Simulation summary

Calculations on LaIr3Ga4 (P4/mmm) with r²SCAN yield a PDOS(EF) of lanthanum 5d orbitals per eV per atom of La of 0.62, a PDOS(EF) of lanthanum 4f orbitals per eV per atom of La of 0.093, a PDOS(EF) of iridium 5d orbitals per eV per atom of Ir of 0.67, a PDOS(EF) of gallium 4s orbitals per eV per atom of Ga of 0.047 and a PDOS(EF) of gallium 4p orbitals per eV per atom of Ga of 0.36.

Calculations on tetragonal AgZn5Ga2 (No. 139) with r²SCAN yield an average Bader volume per Ag atom of 18.6 Å^3, an average Bader volume per Zn atom of 14.8 Å^3 and an average Bader volume per Ga atom of 16.9 Å^3.

Calculations on triclinic Co5(P2O7)4 (No. 2) with HSE06 yield a largest absolute integrated magnetization in any Co atomic sphere of 3.08 μB and a largest absolute integrated magnetization in any O atomic sphere of 0.52 μB.

With r²SCAN, we obtain for FrCu(SO4)2 (P-1) a n(Cu 3d) per atom summed over filled states of 9.1, a centroid of the occupied Cu 3d PDOS (E_VBM = 0) of -2.33 eV, a n(S 3p) per atom summed over filled states of 1.2, a centroid of the occupied S 3p PDOS (E_VBM = 0) of -5.91 eV, a n(O 2p) per atom summed over filled states of 4.8 and a centroid of the occupied O 2p PDOS (E_VBM = 0) of -2.82 eV.

With r2SCAN+rVV10, we obtain for monoclinic K2PuSnS4 (No. 10) an enthalpy of formation of -1.4 eV per atom.

With r²SCAN, we obtain for trigonal Ti4CBi2N (No. 164) an imaginary part of the interband dielectric function at 3 eV of 12 and an imaginary part of the interband dielectric function at 5 eV of 12.

With r2SCAN+U, we obtain for Rb2BaPuF8 (I-4m2) a magnetisation μ0M of 0.21 T.

With r²SCAN, we obtain for Sc4Ag2ZnIn (R-3m) a mean Bader effective charge QB of Sc of 1.49 e, a mean Bader effective charge QB of Ag of -1.52 e, a mean Bader effective charge QB of Zn of -1.52 e and a mean Bader effective charge QB of In of -1.41 e.

With r2SCAN+rVV10, we obtain for K4La3PuTe8 (R-3m) a n(K 3p) per atom summed over filled states of 6.0, a centroid of the occupied K 3p PDOS (E_VBM = 0) of -13.75 eV, a n(La 5d) per atom summed over filled states of 1.8, a n(La 4f) per atom summed over filled states of 0.2, a centroid of the occupied La 4f PDOS (E_VBM = 0) of -1.09 eV and a n(Pu 6d) per atom summed over filled states of 2.1.

With r2SCAN+U+rVV10, we obtain for monoclinic C2H7Cl2MnNO2 (No. 15) an enthalpy of formation of -0.9 eV per atom.

With r²SCAN, we obtain for TaNb2Sn (P4/mmm) a density of states at the Fermi energy of 0.69 per eV per atom.

Calculations on monoclinic Sr8Ni3N8 (No. 12) with r²SCAN yield a volume of 19 Å³/atom.